Calculations on Sr2LaNbO6 (space group R-3) with MACE-MPA-0+D3(BJ) (machine-learned potential) yield a bulk elastic modulus of 121 GPa. With DFT (r2SCAN), we obtain for AgBiO2 (space group C2/m) a lowest zone-center optical phonon frequency (negative if imaginary) of 47.95 1/cm, an ε_∞ (isotropic average) of 5.552 and a directionally averaged long-wavelength refractive index of 2.356. With hybrid DFT (HSE06), we obtain for MgPd5Se (space group P4/mmm) (on the lattice of MgPd5Te) a mean density of states in a window of roughly ±0.2 eV centred on E_F of 0.254 states/eV per atom. Calculations on NiSn (space group P63/mmc) with SCAN yield a calculated band gap E_g of 0.00 eV. With SevenNet-l3i5 (machine-learned potential), we obtain for HfMoSi2C4 (space group P3m1) (remark: doubtful: the cell is unstable against strain in DFT) a second-order elastic constant C44 of 31.88 GPa, a VRH Poisson's ratio of 0.353, a speed of sound (longitudinal, polycrystalline) of 6.524 km s⁻¹, a v_t (polycrystal) of 3.113 km s⁻¹ and an elastic-constant Debye temperature T_D of 446.3 K. Calculations on Ge2Si (space group P3m1) (-1.5% biaxial strain in the (0001) plane) with DFT (r2SCAN) yield a cell parameter a of 3.891 angstrom, a cell length c of 9.723 angstrom, a volumetric mass density of 4.516 g/cm3, a mean nearest-neighbor separation of 2.391 angstrom, a smallest first-neighbour distance of silicon of 2.386 angstrom and a largest Si–ligand distance in the first coordination shell of 2.401 angstrom. Calculations on W3MoO8 (space group Pmm2) with HLE17 yield a calculated band gap E_g of 0.65 eV. With DFT (PBEsol), we obtain for CsRbGeBr4 (space group I4mm) an atomic volume of 36.5 A^3/atom. Calculations on AgCuIn2Se4 (space group I-4) (+4.5% shear deformation between [001] and [100]) with DFT (PBEsol) (remark: without LO-TO splitting) yield a highest phonon wavenumber at q = 0 (without LO–TO splitting) of 210 1/cm. Calculations on SrMoF6 (space group C2/m) (-0.75% isotropic strain within the (100) plane) with hybrid DFT (HSE06) yield a net magnetic moment μ of 0.25 μB per atom. Calculations on LiAgS (space group Cmme) with hybrid DFT (HSE06) yield a calculated band gap E_g of 2.64 eV. Calculations on AlGa3S6 (space group P1) with PET-OMAD-S (machine-learned potential) yield a formation energy from the elements of -0.78 eV/atom. With DFT (r2SCAN), we obtain for YRu6P4 (space group P-6m2) a phonon-limited basal-plane resistivity at 300 K of 65.81 uOhm cm, a c-axis electron-phonon resistivity at 300 K of 20.35 uOhm cm, an electron-phonon interaction constant lambda of 0.346 and a mean free path of electrons at 300 K of 6.283 nm. With DFT (LDA), we obtain for BaPdCuGa (space group R3m) an atomic volume of 21.8 A^3/atom. With DFT (LDA), we obtain for NbCo3Al2 (space group P4/mmm) (pressure: 20 GPa) a mean density of states in a window of roughly ±0.2 eV centred on E_F of 0.463 states/eV per atom. With DFT (LDA), we obtain for Zr2Ta2CoIrSi4 (space group C222) a net magnetic moment μ of 0.09 μB per atom. Calculations on VCrIr3Mn3 (space group P-6m2) with SevenNet-l3i5 (machine-learned potential) yield a lowest zone-center optical phonon frequency (negative if imaginary) of -34.52 1/cm. Calculations on SiSTe (space group R-3m) with HISS yield a calculated band gap E_g of 0.00 eV. With PET-OMat-S (machine-learned potential), we obtain for VMnGa (space group I4mm) (+1.5% axial strain in the [001] direction) an atomic volume of 12.9 A^3/atom. With PET-MAD-S 1.6 (machine-learned potential), we obtain for Cs2AuBr (space group Cmcm) a polycrystalline shear modulus in the Voigt-Reuss-Hill approximation of 4.95 GPa, a Young's modulus (Voigt–Reuss–Hill average) of 12.86 GPa, a VRH Poisson's ratio of 0.299, a speed of sound (longitudinal, polycrystalline) of 1.849 km s⁻¹, a v_t (polycrystal) of 0.989 km s⁻¹ and an elastic-constant Debye temperature T_D of 92.77 K. Calculations on In2GaAlSb4 (space group I-4) with r²SCAN+SOC yield a formation energy from the elements of -0.25 eV/atom. Calculations on Zn4S2SeTe (space group I-4) with DD-RSH-CAM yield a calculated band gap E_g of 3.00 eV. Calculations on Zn2OS (space group I-42d) with HISS yield an atomic volume of 15.2 A^3/atom. Calculations on BaSrMgB2S6 (space group Cm) (-1% biaxial strain in the (100) plane) with DFT (PBEsol) yield an atomic volume of 20.9 A^3/atom.